Computed values

compound, case, method, remark, "ΔE_rem (minimum over sites found, any ligands supplied by the surface) [eV]"
initially clean NbN(100) after O-for-N substitution at 1.3 nm⁻², "removal of one surface atom as NO(g), 0.78 nm² cell", RPBE//r²SCAN+rVV10, "not checked against measurements; a rebuilt layer, which a real surface needn't reach; an upper bound", 6.07